First-principles data

At the r2SCAN+D3(BJ)-ATM level, Po2Rb3SeTaTe in No. 8 shows a formation energy from the elements of -0.93 eV per atom.
At the LDA level, CoFe3MnSc in No. 160 (remark: doubtful: it includes the strain energy of another functional's geometry) shows a formation energy from the elements of 0.03 eV per atom.
At the r2SCAN+rVV10 level, C2GePb2Si in No. 156 (remark: doubtful: it includes the strain energy of another functional's geometry) shows a formation energy from the elements of 0.78 eV per atom.
According to r2SCAN, IrRhV in No. 194 has a formation energy from the elements of -0.44 eV per atom.